Computed values

Q: What does r²SCAN give for Ho$_{2}$InGe$_{2}$ (holmium indium germanide) (P4/mbm)?
A: The product of resistivity and electron mean free path along the least favourable axis is 21.5 ×10⁻¹⁶ Ω m².

Task: estimate the r²SCAN result for intermetallic ScCu$_{2}$Ga (P6$_{3}$/mmc).
Answer: product of resistivity and electron mean free path along the least favourable axis 16.5 ×10⁻¹⁶ Ω m²